When Al1 Co1 Fe1 (P3m1) is calculated with r2SCAN meta-GGA, the ρ_calc is 6.75 g/cm³, the decomposition energy (negative if stable) is 81 meV per atom, the atomization energy per atom is 4.62 eV per atom and the DOS at EF is 0.58 per eV per atom.